(11-20)-oriented hexagonal Ag3Pd surface (P-6m2), 4.2 Å film
functional: GGA-PBE
remark: doubtful: it includes the strain energy of another functional's geometry
specific surface energy: 1.15 J/m²